Computed values

We ran PBE0-D3(BJ)//ωB97X-D3(BJ) on the gas-phase ligand-exchange reaction TaHF4 + AlH3 → TaH2F3 + AlH2F (remark: not checked against measurements) and found that its enthalpy of reaction at 298 K is -0.5 kJ mol⁻¹.
When the gas-phase oxidative addition Ir(hfac)(CO) + Si2H6 → Ir(SiH3)2(hfac)(CO) (hfac: hexafluoroacetylacetonate) is calculated with PBE0-D3(BJ)//ωB97X-D3(BJ) (remark: the same calculation in ωB97M-V missed its lab check on transition metals' reaction enthalpies), the enthalpy of reaction at 298 K is -291.3 kJ mol⁻¹.
We ran PW6B95-D3(BJ)//ωB97X-D3(BJ) on the gas-phase ligand exchange (hfac)Ir(CO)2 + HCl → IrCl(CO)2 + hfacH (Hhfac: hexafluoroacetylacetone (enol), hfac: hexafluoroacetylacetonate) (remark: the same calculation in ωB97M-V missed its lab check on transition metals' reaction enthalpies) and found that its enthalpy of reaction at 298 K is 85.1 kJ mol⁻¹.
When the gas-phase conversion of Sc(NH2)2Cl to Sc(NH2)3 via protonolysis by NH3 with release of HCl is calculated with CCSD(T)//ωB97X-D3(BJ) (remark: the same calculation in ωB97M-V missed its lab check on transition metals' reaction enthalpies), the enthalpy of reaction at 298 K is 120.1 kJ mol⁻¹.
We ran PBE0-D3(BJ)//ωB97X-D3(BJ) on the gas-phase abstraction SiH(N(CH3)2)3 + CH3 → Si(N(CH3)2)3 + CH4 and found that its enthalpy of reaction at 298 K is -51.7 kJ mol⁻¹.
When the gas-phase ligand exchange SiF4 + Al(N(CH3)2)3 → SiF3N(CH3)2 + Al(N(CH3)2)2F is calculated with PBE0-D3(BJ)//ωB97X-D3(BJ) (remark: not checked against measurements), the enthalpy of reaction at 298 K is -40.2 kJ mol⁻¹.
When the gas-phase ligand-exchange reaction TaHCl4 + AlH3 → TaH2Cl3 + AlH2Cl is calculated with PBE0-D3(BJ)//ωB97X-D3(BJ) (remark: not checked against measurements), the enthalpy of reaction at 298 K is -16.5 kJ mol⁻¹.
When the gas-phase oxidative addition Mo(EtCp)2 + HCl → MoH(EtCp)2Cl is calculated with r²SCAN-D4//ωB97X-D3(BJ) (remark: the same calculation in ωB97M-V missed its lab check on transition metals' reaction enthalpies), the enthalpy of reaction at 298 K is -177.4 kJ mol⁻¹.
When the gas-phase ligand exchange Co(CH2CHCH2)(CO)3 + Al(C2H5)3 → Co(C2H5)(CO)3 + Al(CH2CHCH2)(C2H5)2 is calculated with ωB97M-V//ωB97X-D3(BJ) (remark: not checked against measurements), the enthalpy of reaction at 298 K is 67.1 kJ mol⁻¹, the Gibbs free energy of the products relative to the reactants at 100 °C and 1 bar is 66.9 kJ mol⁻¹, the Gibbs free energy of the products relative to the reactants at 200 °C and 1 bar is 65.9 kJ mol⁻¹, the Gibbs free energy of the products relative to the reactants at 300 °C and 1 bar is 64.8 kJ mol⁻¹ and the Gibbs free energy of the products relative to the reactants at 400 °C and 1 bar is 63.5 kJ mol⁻¹.
We ran PBE0-D3(BJ)//ωB97X-D3(BJ) on the gas-phase conversion of Nb(CH3O)5 to Nb(NH2NH)(CH3O)4 via protonolysis by N2H4 with release of CH3OH (remark: the same calculation in ωB97M-V missed its lab check on transition metals' reaction enthalpies) and found that its enthalpy of reaction at 298 K is 24.7 kJ mol⁻¹.
When the gas-phase protolysis Ti(N(CH3)2)3Cp + N2H4 → Ti(N(CH3)2)2(NH2NH)Cp + HN(CH3)2 is calculated with PBE0-D3(BJ)//ωB97X-D3(BJ) (remark: the same calculation in ωB97M-V missed its lab check on transition metals' reaction enthalpies), the enthalpy of reaction at 298 K is -7.8 kJ mol⁻¹.
We ran ωB97M(2)//PBE0-D3(BJ) on the gas-phase reaction CH3CH2N(CH3)CH3 → N(CH3)2 + C2H5 and found that its reaction enthalpy at 298 K is 333.0 kJ mol⁻¹.